{"compound": "a-InGaZnO4 at a low density of 5.53 g/cm³", "system": "O atom (bonded to 3 Ga; 3.75 Å from the defect) at interstitial H (charge -1; as H on metal; nearest metals Zn at 1.7 Å, In at 1.9 Å, Ga at 3.1 Å, Ga at 3.4 Å and Zn at 3.4 Å)", "method": "r²SCAN", "remark": "not checked against measurements; a learned potential made the glass; usually not the lowest form at this charge; without the cell's charged background, about 0.2 eV higher per unit of positive charge; with the core hole its sign may differ", "initial-state O 1s binding-energy shift (relative to its element's mean in the defect-free film) [eV]": 0.17, "initial-state O 1s binding-energy shift (relative to the same atom without the defect) [eV]": -0.24}